DFT results

LDA run on chalcopyrite AgGaS2 [I-42d] finished: formation enthalpy = -0.58 eV atom⁻¹ [experiment: formation enthalpy -302.8 kJ/mol (298 K, EMF)]
MACE-MPA-0 (machine-learned potential) run on strontium hafnium oxide (SrHfO3) [Cmcm] finished: formation enthalpy = -3.55 eV atom⁻¹ [experiment: SrHfO3 (monoclinic): formation enthalpy -1827 kJ/mol, or -3.787 eV/atom]
MACE-MPA-0 (machine-learned potential) run on Ru-Ni compound RuNi5 [Amm2] finished: formation enthalpy = 0.08 eV atom⁻¹
r²SCAN run on tantalum niobium tungsten carbide (Ta3Nb2WC6) [P3m1] finished: formation enthalpy = -0.55 eV atom⁻¹
r²SCAN+rVV10 run on MgMnIrPt [F-43m] (remark: not the ground state) finished: formation enthalpy = -0.54 eV atom⁻¹
PET-OMAD-S (machine-learned potential) run on LaAu4In3 [P4/mmm] finished: formation enthalpy = -0.31 eV atom⁻¹
LDA run on Mo-Cu compound MoCu12 [Im-3] (remark: doubtful: it includes the strain energy of another functional's geometry) finished: formation enthalpy = 0.32 eV atom⁻¹
mBEEF run on BaAg2SiS3Se [P2_1] (remark: doubtful: it includes the strain energy of another functional's geometry) finished: formation enthalpy = -1.00 eV atom⁻¹
r²SCAN run on Zn2As2O7 [P-1] finished: formation enthalpy = -1.50 eV atom⁻¹
r²SCAN+D3(BJ) run on GaAl4Sb2As3 [I-4m2] finished: formation enthalpy = -0.41 eV atom⁻¹
MS0 run on cadmium iron germanide (Cd2Fe3Ge) [R-3m] (remark: doubtful: it includes the strain energy of another functional's geometry) finished: formation enthalpy = 0.03 eV atom⁻¹
r²SCAN+D3(BJ) run on CSe2 [Pnma] finished: formation enthalpy = 0.66 eV atom⁻¹